Computed values

| compound | symmetry | case | theory | quadrupole coupling eQVzz/h of ⁶⁹Ga [MHz] | net spin on the atom (in its Voronoi cell) [electrons] |
|---|---|---|---|---|---|
| wurtzite gallium nitride | P63mc, hexagonal | nearest-neighbor Li(Ga)–Sn(Ga) pair, charge 0, spin 1/2, about C1 symmetry, nucleus: Ga with 4 N at 1.92 to 1.95 Å, 1.95 Å from the atom with the most spin | DD-PBE0 on HSE06 geometries | 14.0 | -0.004 |